CdGeAs2(110)/Rb2SnCl6(110) interface by r2SCAN+rVV10 → work of separation 0.123 J/m², shortest distance across 3.24 Å, interface dipole 0.126 eV
Al(100)/Ba2ZnN2(001) interface by r2SCAN+rVV10 → shortest distance across 1.79 Å, interface dipole 2.38 eV
Hf(10-11)/CuBSe2(110) interface by r2SCAN+rVV10 → shortest distance across 2.30 Å, interface dipole -0.124 eV
Pnma GeSe(001) on F-43m BN(110) by r2SCAN+rVV10 with HSE06 band edges → valence offset (film less substrate) 2.44 eV, conduction offset (film less substrate) -2.02 eV
Mo0.75W0.25Se2 on HfSe2 by r2SCAN+rVV10 with HSE06 band edges → electron barrier from the lower sheet into the upper 0.962 eV
hexagonal C(0001)/SrN2O6(111) interface by r2SCAN+rVV10 → shortest distance across 3.07 Å, interface dipole -0.360 eV
Bi(0001) bonded to W-terminated WC(0001) by r2SCAN+rVV10 → work of separation 1.46 J/m², contact angle 0 degrees, spacing 2.64 Å
TiNiCu (I4mm) by r²SCAN → volume 12.6 Å³/atom
cubic GeTe(110)/Ca2SnO4(010) interface by r2SCAN+rVV10 → work of separation 1.05 J/m², shortest distance across 1.97 Å, interface dipole 2.97 eV
Ba2CaP2 (Cmcm) by r2SCAN+rVV10 → formation energy -1.28 eV/atom
bcc V by r²SCAN → bulk modulus 194 GPa [experiment: bulk modulus = 156 GPa (bcc)]
Al(100)/ZrSiO4(110) stack by r2SCAN+rVV10 with HSE06 band edges (remark: this method failed a lab check: a barrier's change between two metals on one substrate) → electron barrier 1.27 eV, hole barrier 5.22 eV